Simulation summary

DFT (r2SCAN) gives a (10-10)-oriented surface of AlYMg (P-62m) (19.0 Å film) a specific surface energy of 1.4 J m-2.

MS1 predicts that a neutral vacancy on the lithium sublattice in In2CuLiS4 (I-4) (40-atom cell, from the pure elements) (remark: doubtful: it includes the strain energy of another functional's geometry) has an energy of formation of 3.1 eV.